Computed values

Cu3TaSe3S (R3m), electrons / HSE06+SOC / Seebeck coefficient α for a doping density of 1e+18/cm³ at 600 K -706 μV/K / Seebeck coefficient α for a doping density of 1e+19/cm³ at 600 K -508 μV/K / Seebeck coefficient α for a doping density of 1e+20/cm³ at 600 K -310 μV/K / Seebeck coefficient α for a doping density of 1e+21/cm³ at 600 K -120 μV/K
triclinic O8 P2 Sr1 Zr1 (P-1), n-type carriers / r²SCAN+SOC (remark: The electrons are so heavy that they may hop rather than move in bands, which the calculation assumes) / Seebeck coefficient α for a doping density of 1e+18/cm³ at 600 K -786 μV/K / Seebeck coefficient α for a doping density of 1e+19/cm³ at 600 K -587 μV/K / Seebeck coefficient α for a doping density of 1e+20/cm³ at 600 K -389 μV/K / Seebeck coefficient α for a doping density of 1e+21/cm³ at 600 K -190 μV/K
monoclinic F1 La2 N1 Se1 (C2/m), hole transport / HSE06+SOC / Seebeck coefficient α for a doping density of 1e+18/cm³ at 600 K 757 μV/K / Seebeck coefficient α for a doping density of 1e+19/cm³ at 600 K 559 μV/K / Seebeck coefficient α for a doping density of 1e+20/cm³ at 600 K 361 μV/K / Seebeck coefficient α for a doping density of 1e+21/cm³ at 600 K 163 μV/K
wadeite-type Rb2TiSi3O9, hole transport / HSE06+SOC / Seebeck coefficient α for a doping density of 1e+18/cm³ at 600 K 820 μV/K / Seebeck coefficient α for a doping density of 1e+19/cm³ at 600 K 622 μV/K / Seebeck coefficient α for a doping density of 1e+20/cm³ at 600 K 424 μV/K / Seebeck coefficient α for a doping density of 1e+21/cm³ at 600 K 229 μV/K
orthorhombic Ag1 As1 O4 Sr1 (Cmcm), hole transport / r²SCAN+SOC / Seebeck coefficient α for a doping density of 1e+18/cm³ at 600 K 763 μV/K / Seebeck coefficient α for a doping density of 1e+19/cm³ at 600 K 564 μV/K / Seebeck coefficient α for a doping density of 1e+20/cm³ at 600 K 367 μV/K / Seebeck coefficient α for a doping density of 1e+21/cm³ at 600 K 178 μV/K
rhombohedral La3 O6 Y1 (R-3), n-type carriers / r²SCAN+SOC / Seebeck coefficient α for a doping density of 1e+18/cm³ at 600 K -521 μV/K / Seebeck coefficient α for a doping density of 1e+19/cm³ at 600 K -325 μV/K / Seebeck coefficient α for a doping density of 1e+20/cm³ at 600 K -146 μV/K / Seebeck coefficient α for a doping density of 1e+21/cm³ at 600 K -31 μV/K
olivine-type CaYGaO4 (Pnma), n-type carriers / HSE06+SOC / Seebeck coefficient α for a doping density of 1e+18/cm³ at 600 K -480 μV/K / Seebeck coefficient α for a doping density of 1e+19/cm³ at 600 K -285 μV/K / Seebeck coefficient α for a doping density of 1e+20/cm³ at 600 K -116 μV/K
tetragonal As1 In1 Pd5 (P4/mmm), n-type carriers / r²SCAN+SOC (remark: The undoped crystal's own electrons and holes change the coefficient by 10 μV/K or more up to 10²¹ per cm³ at 300 K, up to 10²¹ at 600 K and up to 10²¹ at 900 K, and the second set's often at heavier doping and lower temperature too. Those values hang on the overlap, and on giving electrons and holes the same relaxation time. r2SCAN can close a real gap) / Seebeck coefficient α for a doping density of 1e+18/cm³ at 600 K -1 μV/K / Seebeck coefficient α for a doping density of 1e+19/cm³ at 600 K -1 μV/K / Seebeck coefficient α for a doping density of 1e+20/cm³ at 600 K -1 μV/K / Seebeck coefficient α for a doping density of 1e+21/cm³ at 600 K -6 μV/K